DFT results

crystal & functional & computed bandgap energy [eV] & measured \\
\hline
greenockite (cadmium sulfide) & DFT-HSE06 & 2.19 & band gap 2.4 eV (295 K) \\